Simulation summary

Dy3GaO6 [Cmc21] | hybrid DFT (HSE06) (remark: 4f levels left out) | theoretical smallest direct band-gap energy Eg,dir: 5.49 eV | theoretical electronic band gap Eg with SOC included: 5.35 eV
MgAl2SiN4 [I-42m] | hybrid DFT (HSE06) | theoretical smallest direct band-gap energy Eg,dir: 4.69 eV
GeV3O9 [Cc] | r²SCAN+U | theoretical smallest direct band-gap energy Eg,dir: 0.90 eV
Ba2SrMoO6 [P21/c] | hybrid DFT (HSE06) | theoretical smallest direct band-gap energy Eg,dir: 3.69 eV
ScSbTe3 [Pnma] | HSE06+D3 | theoretical smallest direct band-gap energy Eg,dir: 1.13 eV | theoretical electronic band gap Eg with SOC included: 0.89 eV | crystallographic density Dx: 6.08 g/cm3
SrCaSn [Pnma] | hybrid DFT (HSE06) | theoretical smallest direct band-gap energy Eg,dir: 0.65 eV
KSrBP2O8 [Cc] | hybrid DFT (HSE06) | theoretical smallest direct band-gap energy Eg,dir: 7.31 eV | theoretical electronic band gap Eg with SOC included: 7.25 eV
Mg6GeO8 [Fm-3m] | HSE06+D3 | theoretical smallest direct band-gap energy Eg,dir: 6.48 eV | crystallographic density Dx: 4.04 g/cm3 | energy above the lowest-energy combination of other phases: 18 meV per atom